Zr2CSi (Pmmn) was studied in r²SCAN, where its ΔH<sub>f</sub> equals -0.8 eV/atom. Within PBE, a two-dimensional (2D) nanosheet of Mn<sub>2</sub>PSbS<sub>6</sub> is found to have a ΔH<sub>f</sub> of -0.3 eV/atom. TaOs<sub>2</sub>Al (Fm-3m, #225) was studied in MACE-MPA-0 (machine-learned potential), where its ΔH<sub>f</sub> equals -0.6 eV/atom. Within SevenNet-0 (machine-learned potential), copper aluminum dioxide (CuAlO<sub>2</sub>) (R-3m, #166) is found to have a ΔH<sub>f</sub> of -1.9 eV/atom. SrCaNi<sub>5</sub>Zn<sub>5</sub> (Cmm2, #35) was studied in LDA, where its ΔH<sub>f</sub> equals -0.2 eV/atom. LiAg<sub>2</sub>Cl<sub>6</sub> (P321, #150) was studied in r²SCAN (remark: doubtful: it includes the strain energy of another functional's geometry), where its ΔH<sub>f</sub> equals -0.7 eV/atom. Within PBE, Sn<sub>4</sub>Pb<sub>4</sub>C<sub>5</sub>Ge<sub>3</sub> (P3m1, #156) (remark: doubtful: it includes the strain energy of another functional's geometry) is found to have a ΔH<sub>f</sub> of 0.9 eV/atom. Within SevenNet-0 (machine-learned potential), LaYSc<sub>2</sub>O<sub>6</sub> (R32, #155) is found to have a ΔH<sub>f</sub> of -3.5 eV/atom.